Q: What does r2SCAN with semicore states give for an In atom (bonded to 6 O at 2.07 to 2.42 Å) in InGaZnO4 (amorphous, quench rate = 270 K/ps) (defect-free, quenched sample 7) (remark: such values missed their lab check, which had only other elements; a learned potential made the glass)?
A: The ¹¹⁵In quadrupole coupling C_Q (eQV_zz/h) is -278 MHz.